Calculated properties

We ran HSE06 on CuSiBS₄ (space group I-4) and found that its computed electronic band gap is 2.3 eV.
We ran r2SCAN on KVO3·H2O (space group Pnma) and found that its mass density is 2.59 g cm⁻³, its energy above the convex hull of competing phases is 13 meV atom⁻¹ and its cohesive energy (E_coh) is 4.66 eV atom⁻¹.